With r2SCAN with HSE06 band edges, we obtain for phosphorus incorporated on the zinc sublattice in cubic ordered Mg₀.₁₂₅Zn₀.₈₇₅Se (F4̄3m) (ordered alloy, 24g Wyckoff site, 4-fold Se coordination, average bond length 2.46 Å) (remark: a charge may not be stable) a max. stable charge state q of 3 e.

Calculations on Nb on In's site in InAl3P4 (P-43m) (an ordered alloy) with DD-RSH-CAM yield a max. stable charge state q of 2 e.

Calculations on Sn on Te's site in Bi3SbTe6 (R-3m) (an ordered alloy, on the 6c site with 3 Bi neighbours at a mean 3.07 Å) with r2SCAN+rVV10 with HSE06 band edges (remark: a charge may not be stable; a further charge may be stable; this method missed its lab check) yield a max. stable charge state q of 4 e.

With DD-RSH-CAM, we obtain for platinum incorporated on the niobium sublattice in zeta-Nb₂O₅ (remark: a further charge may be stable) a max. stable charge state q of 2 e.

With r2SCAN+rVV10 with HSE06 band edges, we obtain for carbon incorporated on the antimony sublattice in stibnite Sb₂S₃ (Wyckoff position 4c, coordinated by 5 S at an average distance of 2.70 Å) (remark: this method missed its lab check) a max. stable charge state q of 1 e and a lower end of the stable charge-state range of -1 e.

With HSE06, we obtain for cerium incorporated on the germanium sublattice in orthorhombic GeSe (remark: a further charge may be stable; not checked against measurements) a max. stable charge state q of 1 e and a lower end of the stable charge-state range of 0.00 e.

With r2SCAN with HSE06 band edges, we obtain for indium incorporated on the zirconium sublattice in tetragonal O2 Zr1 (P4₂/nmc) (remark: a further charge may be stable; this method missed its lab check) a max. stable charge state q of 1 e and a lower end of the stable charge-state range of -1 e.

Calculations on gold incorporated on the calcium sublattice in cubic Ca1 F2 (Fm3̄m) with HSE06 (remark: a charge may not be stable; a further charge may be stable; the carriers may be the host's own) yield a max. stable charge state q of 3 e.

With HSE06, we obtain for Bi on Al's site in MgAl2O4 spinel (Fd-3m) (remark: a further charge may be stable) a max. stable charge state q of 2 e and a lower end of the stable charge-state range of -3 e.

Calculations on interstitial Ag in FeSi-type RuSi (P213) with r2SCAN with HSE06 band edges (remark: a lower state may be missing; the guest may have taken a host atom's site; a further charge may be stable; this method missed its lab check) yield a max. stable charge state q of 1 e.

Calculations on bromine incorporated on the oxygen sublattice in cubic Sc₂O₃ (Ia3̄) with r2SCAN with HSE06 band edges (remark: a further charge may be stable; the carriers may be the host's own; a charge may not be stable; this method missed its lab check) yield a max. stable charge state q of 5 e.

With HSE06, we obtain for Re on Nb's site in ferroelectric LiNbO3 (R3c) (remark: a further charge may be stable) a max. stable charge state q of 2 e.

Calculations on molybdenum incorporated on the lead sublattice in galena (PbS) with DD-RSH-CAM (remark: a further charge may be stable; this method missed its lab check) yield a max. stable charge state q of 1 e and a lower end of the stable charge-state range of 0.00 e.

Calculations on As on Ga's site in GaAl3P4 (P-43m) (an ordered alloy) with r2SCAN with HSE06 band edges yield a max. stable charge state q of 2 e and a lower end of the stable charge-state range of 0.00 e.

Calculations on carbon incorporated on the selenium sublattice in rock salt PbSe (Fm3̄m) with DD-RSH-CAM (remark: a further charge may be stable; this method missed its lab check) yield a max. stable charge state q of 0.00 e and a lower end of the stable charge-state range of -2 e.

Calculations on O on As's site in InAl3As4 (P-43m) (an ordered alloy) with DD-RSH-CAM (remark: this method missed its lab check) yield a max. stable charge state q of 1 e and a lower end of the stable charge-state range of -1 e.

Calculations on Bi on Al's site in zinc-blende AlP (F-43m) with DD-RSH-CAM yield a max. stable charge state q of 2 e and a lower end of the stable charge-state range of 0.00 e.

Calculations on rhodium incorporated on the titanium sublattice in rhombohedral BaTiO₃ with DD-RSH-CAM (remark: a charge may not be stable; the carriers may be the host's own; a further charge may be stable) yield a max. stable charge state q of 3 e.

With DD-RSH-CAM, we obtain for I on Se's site in rhombohedral Bi2Se3 (R-3m) (on the 6c site with 3 Bi neighbours at a mean 2.85 Å) (remark: a further charge may be stable; this method missed its lab check) a max. stable charge state q of 1 e and a lower end of the stable charge-state range of 0.00 e.

Calculations on beryllium incorporated on the gallium sublattice in tetragonal ordered Ga₀.₅Al₀.₅Sb (P4̄m2) (ordered phase of the alloy) with HSE06 (remark: not checked against measurements) yield a max. stable charge state q of 0.00 e and a lower end of the stable charge-state range of -1 e.

Calculations on sulfur incorporated on the oxygen sublattice in cubic La₂O₃ (Ia3̄) with HSE06 (remark: a further charge may be stable) yield a max. stable charge state q of 6 e and a lower end of the stable charge-state range of -1 e.

With DD-RSH-CAM, we obtain for lithium incorporated on the indium sublattice in tetragonal ordered In₀.₅Al₀.₅P (P4̄m2) (remark: a charge may not be stable; a further charge may be stable) a max. stable charge state q of 0.00 e.

Calculations on an interstitial sodium atom in luzonite-type Ga₀.₇₅Al₀.₂₅As (ordered phase of the alloy) with DD-RSH-CAM (remark: a lower state may be missing; this method missed its lab check) yield a max. stable charge state q of 1 e and a lower end of the stable charge-state range of 0.00 e.

Calculations on selenium incorporated on the oxygen sublattice in hafnon (HfSiO₄) with HSE06 (remark: a further charge may be stable) yield a max. stable charge state q of 6 e and a lower end of the stable charge-state range of -2 e.

With DD-RSH-CAM, we obtain for indium incorporated on the zinc sublattice in tetragonal ordered Mg₀.₅Zn₀.₅Se (P4̄m2) (ordered phase of the alloy) (remark: a lower state may be missing; a further charge may be stable; this method missed its lab check) a max. stable charge state q of 1 e and a lower end of the stable charge-state range of -1 e.

With r2SCAN+rVV10 with HSE06 band edges, we obtain for fluorine incorporated on the tellurium sublattice in cubic ordered Mg₀.₇₅Cd₀.₂₅Te (P4̄3m) (ordered phase of the alloy) (remark: this method missed its lab check) a max. stable charge state q of 1 e and a lower end of the stable charge-state range of -1 e.

With DD-RSH-CAM, we obtain for interstitial H in BiSbTe3 (P2/m) (an ordered alloy) (remark: a charge may not be stable; a lower state may be missing; a further charge may be stable; this method missed its lab check) a max. stable charge state q of 1 e and a lower end of the stable charge-state range of -1 e.

With HSE06, we obtain for interstitial Ni in ZrSiO4 (I41/amd) (remark: a lower state may be missing; this method missed its lab check) a max. stable charge state q of 3 e.

Calculations on platinum incorporated on the molybdenum sublattice in hexagonal MoTe₂ with DD-RSH-CAM yield a max. stable charge state q of 1 e.

With r2SCAN with HSE06 band edges, we obtain for an interstitial molybdenum atom in cubic ordered Ga₀.₇₅Al₀.₂₅P (P4̄3m) (ordered phase of the alloy) (remark: a lower state may be missing; a further charge may be stable) a max. stable charge state q of 2 e and a lower end of the stable charge-state range of 0.00 e.

With r2SCAN with HSE06 band edges, we obtain for an interstitial chromium atom in orthorhombic C1 N4 Si2 (Aea2) (remark: a lower state may be missing; a charge may not be stable; a further charge may be stable; the carriers may be the host's own) a max. stable charge state q of 3 e and a lower end of the stable charge-state range of -4 e.

With HSE06, we obtain for interstitial Ag in MgZn3Se4 (P-43m) (an ordered alloy) (remark: a lower state may be missing; this method missed its lab check) a max. stable charge state q of 1 e and a lower end of the stable charge-state range of 0.00 e.